Calculated properties

Crystal, Case, Method, Remark, Result
free-standing (011) slab of polar orthorhombic (Pca21) Hf0.5Zr0.5O2 with 8 cation layers, "c as the polar axis, Hf layers alternating with Zr layers, each surface carrying 2 adsorbed H2O per 37 Å²", one-shot HSE06 on r²SCAN+rVV10 orbitals and geometries, the same calculation in r2SCAN+rVV10 missed its lab check; includes the effect of the field from its faces' net charge; the bare film is only metastable; it may have no barrier to the lower form; only metastable, adsorption energy per H2O relative to the bare film (negative if favorable) -1.502 eV
a free-standing (110) film of 6 cation layers cut from tetragonal (P42/nmc) ZrO2, "indexed on a 3.6 × 3.6 × 5.2 Å cell, with 2 NH3 taken up on each face per 26 Å² cell", one-shot HSE06 on r²SCAN+rVV10 orbitals and geometries, not checked against measurements; the bare film is only metastable; it may have no barrier to the lower form; only metastable, adsorption energy per NH3 relative to the bare film (negative if favorable) -0.662 eV